First-principles data

SrHfN2 (P4/nmm, #129) was studied in GW (G0W0@PBE), where its calculated lowest direct bandgap equals 2.468 eV.
Nowotny–Juza LiZnAs (at a pressure of 1.5 GPa) was studied in DFT-r2SCAN, where its calculated lowest direct bandgap equals 1.359 eV. Measurements on LiZnAs (F-43m) at ambient pressure find a band gap of 1.5 eV (direct).